DFT (PBEsol) gives Pca2₁ ZrO2 with 3.12% Sr on cation sites, compensated by vacancies on 1.56% of O sites ((111) thin film, in-plane biaxial strain +1%, one Zr31SrO63 quasirandom supercell, homogeneous ferroelectric switching along the polar/spacer layer-exchange path) (remark: the same calculation in r2SCAN+rVV10 missed its lab check; real films switch at far lower fields) a forward intrinsic coercive field (maximum-slope estimate from the switching path) of 8.0 MV/cm and an intrinsic coercive field from the maximum slope of the switching path, backward of 7.4 MV/cm.
DFT-LDA predicts that polar orthorhombic (Pca21) Hf0.5Zr0.5O2 with Sc on 12.5% of the cation sites and compensating vacancies on 3.12% of the O sites (stress-free, one quasi-random Hf14Zr14Sc4O62 cell, uniform polarization reversal with oxygen crossing the cation planes, through Pbcm) (remark: the same calculation in r2SCAN+rVV10 missed its lab check; real films switch at far lower fields) has a forward intrinsic coercive field (maximum-slope estimate from the switching path) of 19.3 MV/cm and an intrinsic coercive field from the maximum slope of the switching path, backward of 19.7 MV/cm.